Simulation summary

We ran DFT (r2SCAN) on heavily lead-doped InAs (F-43m, 1.1×10²¹ dopant atoms/cm³ on 6.25% of the indium sites) (periodic array of neutral dopants, at the undoped r2SCAN+rVV10 lattice, no spin-orbit coupling) (remark: not checked against measurements; the doped cell's gap is inverted; its carriers are neither clearly free nor bound) and found that its Pb character at the bottom of the conduction band is 6.1 % and its minority-spin CBM minus majority-spin CBM is 0.061 eV.